Computed values

Within r2SCAN with independent particles and HSE06's gap, at 589 nm, SrCa2Mg6N6 in P-31m is found to have a birefringence Δn at 589 nm for a photon energy below the direct gap of 0.096 and a refractive index n at 589 nm (below the direct band gap) of 2.33.
Within r2SCAN+rVV10 with independent particles and HSE06's gap, at 589 nm, delafossite CuGaO2 in R-3m is found to have a birefringence Δn at 589 nm for a photon energy below the direct gap of 0.284 and a refractive index n at 589 nm (below the direct band gap) of 2.22.
Within r2SCAN with independent particles and HSE06's gap, at 589 nm, tetragonal ordered K2Se0.5S0.5 in #123 is found to have a birefringence Δn at 589 nm for a photon energy below the direct gap of 0.002 and a refractive index n at 589 nm (below the direct band gap) of 1.85.
monoclinic Cd2WS4Br2 in #8 was studied in r2SCAN+rVV10 with independent particles and HSE06's gap, at 589 nm, where its birefringence Δn at 589 nm for a photon energy below the direct gap equals 0.081 and its refractive index n at 589 nm (below the direct band gap) equals 3.00.